Compound & System & Theory & Remark & Result \\
\hline
clean TiN(100) & surface Ti atom (bonded to 5 N, and to O of the adsorbate; 0.1 Å below the adsorbate-free surface's top heavy atom; one of 4 alike) beside the adsorbed product of the step CCTBA → CO* + C11H10Co2O5* (CCTBA dissociates at its Co-C bond), θ = 0.86 nm⁻² & RPBE ΔSCF on r²SCAN+rVV10 geometries & its lab check passed, but had no case like this; the product may have lower forms & Ti 2p3/2 BE shift from the substrate signal 0.24 eV \\
hydroxylated anatase TiO2(001), with 4.7 terminal OH per nm² & surface Ti atom (bonded to 4 O, and to O of the adsorbate; 1.5 Å below the adsorbate-free surface's top heavy atom) beside reacted butanal (turned into C4H9O2 (with OH from the slab, on Ti)), coverage 0.78 per nm² & r²SCAN ΔSCF on r²SCAN+rVV10 geometries & the real surface's full reconstruction is left out; other products may be lower; less sure for a transition metal in a compound & Ti 2p3/2 BE shift from the substrate signal -0.36 eV; Ti 2p3/2 initial-state shift vs. the substrate line -0.58 eV; final-state component of the Ti 2p3/2 CLS (referenced to the substrate line) 0.22 eV \\
bare (001) surface of C54-TiSi$_2$ & surface Ti atom (bonded to 7 Si, and to O and C of the adsorbate; level with the adsorbate-free surface's top heavy atom; one of 2 alike) beside intact adsorbed dicobalt hexacarbonyl tert-butylacetylene, θ = 0.64 nm⁻² & PBEsol ΔSCF on r²SCAN+rVV10 geometries & its lab check passed, but had no case like this; the thin slab distorts; the surface is metastable, as it has a lower form; partly dissociated, with a bond stretched by over 18% & Ti 2p3/2 BE shift from the substrate signal 0.61 eV \\